Simulation summary

When Pm-3m TmTl(111) on Fddd Ag2SO4(001) is calculated with r²SCAN+rVV10 with HSE06 band edges (remark: this method failed a lab check: a barrier's change between two metals on one substrate; 4f levels left out), the electron barrier is 1.48 eV and the hole barrier is 1.68 eV.
When I4/mmm WSi2(001) on Fm-3m MnO(100) is calculated with r²SCAN+rVV10 with HSE06 band edges (remark: this method failed a lab check: a barrier's change between two metals on one substrate), the electron barrier is -0.167 eV and the hole barrier is 3.18 eV.
When C2/m CuAl(001) on Fm-3m Ar(110) is calculated with r²SCAN+rVV10 with HSE06 band edges (remark: this method failed a lab check: a barrier's change between two metals on one substrate), the electron barrier is 3.73 eV and the hole barrier is 6.68 eV.
We ran r²SCAN+rVV10 with HSE06 band edges on Fm-3m Ag(110) on P21/m ZrS3(001) (remark: this method failed a lab check: a barrier's change between two metals on one substrate) and found that its electron barrier is 0.209 eV and its hole barrier is 1.76 eV.
When a film of Fm3̄m Ag(111) on R3̄m B(101̄1) is calculated with r²SCAN+rVV10 with HSE06 band edges (remark: this method failed a lab check: a barrier's change between two metals on one substrate), the electron barrier is 1.68 eV and the hole barrier is 0.370 eV.
We ran r²SCAN+rVV10 with HSE06 band edges on a film of P6₃/mcm Ta₅N₆(0001) on F4̄3m GaSb(111)A (remark: this method failed a lab check: a barrier's change between two metals on one substrate) and found that its electron barrier is 0.305 eV and its hole barrier is 0.310 eV.
We ran r²SCAN+rVV10 with HSE06 band edges on a film of Cmcm FeAl₆(001) on Fm3̄m LiH(100) (remark: this method failed a lab check: a barrier's change between two metals on one substrate) and found that its electron barrier is 1.55 eV and its hole barrier is 2.41 eV.
When 1L-MoS₂/Pt(110) is calculated with r²SCAN+rVV10 with HSE06 band edges (remark: this method failed a lab check: a barrier's change between two contacts, against spectra), the electron barrier is 0.871 eV and the hole barrier is 1.21 eV.
When a film of I4₁md NbAs(001) on P4₁2₁2 TeO₂(100) is calculated with r²SCAN+rVV10 with HSE06 band edges (remark: this method failed a lab check: a barrier's change between two metals on one substrate), the electron barrier is 2.13 eV and the hole barrier is 2.00 eV.
When a film of Cmcm LaRh(010) on I4/m Ba₂CaWO₆(112) is calculated with r²SCAN+rVV10 with HSE06 band edges (remark: this method failed a lab check: a barrier's change between two metals on one substrate), the electron barrier is 0.226 eV and the hole barrier is 4.02 eV.
When a film of I4̄ Ni₃P(110) on P4₂/mnm MgSb₂O₆(100) is calculated with r²SCAN+rVV10 with HSE06 band edges (remark: this method failed a lab check: a barrier's change between two metals on one substrate), the electron barrier is 0.523 eV and the hole barrier is 2.75 eV.
We ran r²SCAN+rVV10 with HSE06 band edges on a film of P4/mmm TiAl(110) on F4̄3m CdS(110) (remark: this method failed a lab check: a barrier's change between two metals on one substrate) and found that its electron barrier is -0.122 eV and its hole barrier is 2.23 eV.